ordered In<sub>0.5</sub>Ga<sub>0.5</sub>Te (P-6m2) / rev-vdW-DF2 (remark: doubtful: the gap is so narrow that the bands may be crossed or inverted) / calculated bandgap: 0.14 eV
ordered Ga<sub>0.5</sub>Al<sub>0.5</sub>P<sub>0.25</sub>Sb<sub>0.75</sub> (P-4m2), neutral H<sub>i</sub> center, 32-atom supercell, referenced to the pure elements / PBEsol / defect formation energy: 1.20 eV
CaBe2Ge2 (P4/nmm), Hf substituting for Ca, 1 in 8 / RPBE / density of states within about 0.4 eV of the Fermi energy: 0.189 states/eV per atom
WTe<sub>2</sub> (Pmn2<sub>1</sub>), nanosheet, layer number N = 1 / PBE+D3(BJ) / cleavage energy: 0.58 J m-2
ordered Ta<sub>0.5</sub>Nb<sub>0.5</sub>N (P-3m1), neutral V<sub>N</sub> center (next to 6 Nb), +1.2% biaxial strain in the (0001) plane, 32-atom supercell / PBE / density of states within about 0.4 eV of the Fermi energy: 0.348 states/eV per atom
ordered AlP<sub>0.5</sub>As<sub>0.5</sub>(11-20) surface (P3m1), film 3.9 angstroms in thickness / PBE / calculated minimum direct energy gap: 2.252 eV
MgZnGeO4 (Imma) / LDA / electron band mass: 0.27 m₀
Si<sub>7</sub>Ge<sub>4</sub>Sn<sub>3</sub> (Cm) / PBE / heat of formation: 0.09 eV atom⁻¹
BiNa (P4/mmm), neutral Bi<sub>i</sub> center, periodic cell with 32 atoms / PBE / largest displacement of a host atom: 1.108 Å
In<sub>2</sub>Te<sub>2</sub>S (Cm), Si<sub>In</sub> center (next to 1 S and 3 Te), 1 out of 12 / LDA / density of states within about 0.4 eV of the Fermi energy: 0.203 states/eV per atom
WNb<sub>2</sub>CN<sub>2</sub> (P3m1) / PW91 (remark: doubtful) / density of states within about 0.4 eV of the Fermi energy: 0.176 states/eV per atom
MoSe<sub>2</sub>, nanosheet / PBEsol / E<sub>vac</sub> − E<sub>CBM</sub>: 3.76 eV